Computed values

r2SCAN+rVV10 run on Mg(ClO4)2·2H2O in C2/m finished: crystal density = 2.37 g/cc
r2SCAN meta-GGA run on Sr2V2O7 in Cmc21 finished: crystal density = 4.65 g/cc